- Sc3Si3Zr2 in P6_3/mcm, No. 193: r²SCAN E_f -0.79 eV/atom
- GaGeS in R-3m, No. 166: vdW-DF3-opt2 E_f -0.40 eV/atom
- hexagonal YGaO3 in P63cm: r2SCAN+rVV10 E_f -3.05 eV/atom
- Zr2GeN in P63/mmc: r²SCAN E_f -1.28 eV/atom